Calculated properties

Calculations on the Sr7Hf(BO3)6(10-11) surface [R-3, no. 148] (outermost layer O, subsurface B, from the bulk band edges) with r²SCAN yield an ionization potential (IP) of 6.48 eV.